Computed values

When LiCrBr4 [P2/m] is calculated with r2SCAN+rVV10, the calculated energy band gap is 1.4 eV.

When Mg15InCu4Ga4 [C2] is calculated with r2SCAN, the average DOS within approximately ±0.4 eV of the Fermi level is 0.351 states/eV per atom.

When CuAg3Cd2Si2Te8 [C2] is calculated with r2SCAN, the conduction-band effective mass is 0.09 m_0.

When Si8Se3S [Cm] is calculated with BEEF-vdW, the VRH shear modulus G is 18.61 GPa, the Hill-averaged Young's modulus is 45.26 GPa, the highest phonon frequency at q = 0 for the cell used in the calculation is 524.2 cm^-1, the ΔH_mix relative to Si2Se (Cmcm) and Si2S (Cmcm) is -0.137 meV/atom and the ν_H is 0.216.